Formula & Space group & System & Method & Remark & Result \\
\hline
CsMnSb & P4/nmm & Sn substituting for Sb, 1 in 8 & LDA & doubtful & total spin magnetic moment of the cell 0.007 μ_B; largest local magnetic moment (spin contribution) 3.541 μ_B \\
orthorhombic NiGe & Pnma, No. 62 & - & GGA-PBEsol & - & N(E) within ~0.2 eV of E_F 0.326 states/eV per atom \\